Computed values

Q: What does PET-OMat-S (machine-learned potential) give for D019 Fe₃Sn ((0001) biaxial strain, ε = -0.5%)?
A: The total energy per atom referenced to zero strain is 0.585 meV/atom and the average in-plane stress (tensile positive) is -1.348 GPa.

Q: What does CHGNet 0.3.0 (machine-learned potential) give for Ni3In2Bi2 [C2/m] (+4.5% biaxial strain in the (100) plane)?
A: The total energy per atom referenced to zero strain is 13.12 meV/atom and the average in-plane stress (tensile positive) is 2.408 GPa.

Task: estimate the DFT-LDA result for NiAl [C2/m] (+2% biaxial strain in the (010) plane).
Answer: total energy per atom referenced to zero strain 8.236 meV/atom and average in-plane stress (tensile positive) 5.425 GPa

Q: What does MACE-MPA-0 (machine-learned potential) give for monoclinic ordered Hf₀.₂₅Ti₀.₇₅Si [No. 6] ((001) biaxial strain, ε = -1%)?
A: The total energy per atom referenced to zero strain is 2.428 meV/atom and the average in-plane stress (tensile positive) is -2.530 GPa.

Task: estimate the PET-OMAD-S (machine-learned potential) result for HfZrTi2O8 [Pm] (+2% uniaxial strain along [001]).
Answer: total energy per atom referenced to zero strain 0.852 meV/atom and axial stress under uniaxial loading (tensile positive) 0.754 GPa

Q: What does DFT-LDA give for rhombohedral Bi [No. 166] (+4.5% shear deformation between [11̄00] and [0001])?
A: The total energy per atom referenced to zero strain is 3.909 meV/atom and the shear stress τ is 0.816 GPa.

Q: What does DFT-LDA give for hexagonal InTe [No. 194] (+1.6% uniaxial deformation along [112̄0])?
A: The total energy per atom referenced to zero strain is 1.306 meV/atom and the axial stress under uniaxial loading (tensile positive) is 0.766 GPa.

Q: What does GFN1-xTB (tight binding) give for triclinic Ga₃Al₃AsP₅ [No. 1] (+3% shear deformation between [100] and [001])?
A: The total energy per atom referenced to zero strain is 2.842 meV/atom and the shear stress τ is 1.411 GPa.

Task: estimate the PET-MAD-S 1.6+D3(BJ) (machine-learned potential) result for TaNbO5 [Pmn21] (+1.5% biaxial strain in the (010) plane).
Answer: total energy per atom referenced to zero strain 8.158 meV/atom and average in-plane stress (tensile positive) 6.144 GPa

Task: estimate the GFN1-xTB (tight binding) result for α-Ti ((101̄0) biaxial strain, ε = -1.6%).
Answer: total energy per atom referenced to zero strain 6.304 meV/atom and average in-plane stress (tensile positive) -4.011 GPa

Task: estimate the PET-OMat-S (machine-learned potential) result for monoclinic GeSiN₂O [No. 4] ((001) biaxial strain, ε = -1.2%).
Answer: total energy per atom referenced to zero strain 2.887 meV/atom and average in-plane stress (tensile positive) -2.976 GPa

Task: estimate the PET-OMAD-S (machine-learned potential) result for tetragonal Cd₃STe₂ [No. 119] ((100) biaxial strain, ε = -1%).
Answer: total energy per atom referenced to zero strain 1.311 meV/atom and average in-plane stress (tensile positive) -0.695 GPa

Task: estimate the PBE+D3(BJ) result for NbS2Cl2 [C2/m] (-1.6% uniaxial strain along [100]).
Answer: total energy per atom referenced to zero strain 1.499 meV/atom and axial stress under uniaxial loading (tensile positive) -1.106 GPa

Q: What does r2SCAN meta-GGA give for orthorhombic Ba₃Ti₂ZrO₉ [No. 65] ((001) biaxial strain, ε = -1.6%)?
A: The total energy per atom referenced to zero strain is 8.394 meV/atom and the average in-plane stress (tensile positive) is -6.170 GPa.

Q: What does PET-OMAD-S (machine-learned potential) give for ZnGeN2 [R-3m] (+0.5% biaxial strain in the (10-10) plane)?
A: The total energy per atom referenced to zero strain is 0.669 meV/atom and the average in-plane stress (tensile positive) is 2.214 GPa.

Task: estimate the CHGNet 0.3.0 (machine-learned potential) result for hexagonal Ti₅Si₃C [No. 193] ((0001) biaxial strain, ε = +1%).
Answer: total energy per atom referenced to zero strain 2.052 meV/atom and average in-plane stress (tensile positive) 2.329 GPa

Q: What does PET-OMat-S (machine-learned potential) give for hexagonal Zn₂InGaO₅ [No. 194] ((0001) biaxial strain, ε = +1.5%)?
A: The total energy per atom referenced to zero strain is 3.913 meV/atom and the average in-plane stress (tensile positive) is 3.312 GPa.

Task: estimate the PET-OMat-S (machine-learned potential) result for rhombohedral Sc₅In₂N₇ [No. 166] ((0001) biaxial strain, ε = +1.5%).
Answer: total energy per atom referenced to zero strain 6.842 meV/atom and average in-plane stress (tensile positive) 5.988 GPa

Q: What does MACE-MPA-0 (machine-learned potential) give for trigonal Zn₃SSeTe [No. 156] ((0001) biaxial strain, ε = -1.5%)?
A: The total energy per atom referenced to zero strain is 3.600 meV/atom and the average in-plane stress (tensile positive) is -1.602 GPa.

Q: What does PET-OMat-S (machine-learned potential) give for tetragonal Co₄NiSi₁₀ [No. 139] ((110) biaxial strain, ε = -2%)?
A: The total energy per atom referenced to zero strain is 7.074 meV/atom and the average in-plane stress (tensile positive) is -4.218 GPa.

Task: estimate the GFN1-xTB (tight binding) result for rhombohedral GeSi₁₃ [No. 160] (-3% [11̄00] uniaxial strain, lateral dimensions fixed).
Answer: total energy per atom referenced to zero strain 9.916 meV/atom and axial stress under uniaxial loading (tensile positive) -4.913 GPa

Task: estimate the DFT (PBE) result for monoclinic Na₂CO₃ [No. 12] ((100) biaxial strain, ε = +2.4%).
Answer: total energy per atom referenced to zero strain 3.316 meV/atom and average in-plane stress (tensile positive) 2.029 GPa

Q: What does rigid-ion Morse (force field) give for cubic perovskite BaTiO₃ (+2.4% (001) biaxial strain, out-of-plane dimension fixed)?
A: The total energy per atom referenced to zero strain is 15.17 meV/atom and the average in-plane stress (tensile positive) is 7.402 GPa.

Task: estimate the PET-OMat-S (machine-learned potential) result for rhombohedral Co₃InPbS₂ [No. 166] ((0001) biaxial strain, ε = -1.5%).
Answer: total energy per atom referenced to zero strain 4.045 meV/atom and average in-plane stress (tensile positive) -2.752 GPa